Calculated properties

Within HSE06 ΔSCF on r2SCAN+rVV10 geometries, a Hf atom (in C12H14Hf; bonded to 10 C, and to O of the surface) of the adsorbed product of the step O-Hf(MeCp)2(OMe)* + H → O-Hf(MeCp)2* + MeOH (earlier: Hf(MeCp)2Me(OMe) binds at O-H and loses Me as CH4) on α-cristobalite SiO2(101) with 4.9 single silanols per nm² (coverage 0.61 per nm²) (remark: not checked against measurements; the product may have lower forms; about the mean of a spin-split line; less sure for a transition metal in a compound) is found to have a core-level Hf 4f7/2 binding-energy shift (relative to Hf bonded to O and 11 C in gaseous Hf(MeCp)2Me(OMe)) of -0.12 eV.